Simulation summary

Q: What does optB88-vdW give for cubic TiMo₂ (Fd3̄m, cubic)?
A: The volume is 16.9 Å³ per atom.

Task: estimate the MACE-MPA-0 (machine-learned potential) result for BeMg3O4 (I-42m).
Answer: volume 10.8 Å³ per atom

Q: What does PET-MAD-S 1.6+D3(BJ) (machine-learned potential) give for AgAlTeSe (I212121)?
A: The bulk modulus is 51 GPa.

Q: What does HISS+SOC give for Cd4SSe2Te (R3m)?
A: The calculated band gap is 0.00 eV.

Q: What does DFT (LDA) give for trigonal CsLuS₂O₈ (P3̄m1, trigonal)?
A: The volume is 16.8 Å³ per atom.

Task: estimate the HISS result for KLi2F3 (Immm) (+1.6% biaxial strain in the (010) plane).
Answer: volume 11.7 Å³ per atom

Q: What does PET-OMat-S (machine-learned potential) give for hexagonal Zr₄RuAlC₂ (P6̄m2, hexagonal) (remark: without LO-TO splitting)?
A: The highest zone-center phonon frequency is 526 cm⁻¹.

Q: What does DD-PBE0+SOC give for monoclinic Sc₂B₂O₄SeS (Cm, monoclinic) (using the Y₂B₂O₄SeS cell parameters)?
A: The calculated smallest direct gap is 3.715 eV.